Calculated properties

formula  symmetry  case  theory  remark  result
BiSbTe3  R3m  -  PBE+D3(BJ)  -  a-axis length 4.330 Å; unit-cell parameter c 30.06 Å; calculated density 7.280 g cm⁻³; mean nearest-neighbour distance 3.063 Å; mean interlayer d-spacing 10.02 Å
GeS6Si2  C2  -  PBEsol  -  mean Si–neighbor distance (4 nearest neighbors) 2.145 Å; mean Ge–neighbor distance (4 nearest neighbors) 2.244 Å
(100)-oriented MoNb2W2 surface  C2/m  6.5 Å thick film  PBE  doubtful: it includes the strain energy of another functional's geometry  surface energy σ 2.97 J m⁻²
Al8P3As5  Pm  neutral As vacancy (site 2 of 5), 32-atom cell  r2SCAN  -  avg. 1NN radial relaxation around the defect (+ outward, − inward) -0.173 Å; maximum host-atom displacement Δr_max 0.331 Å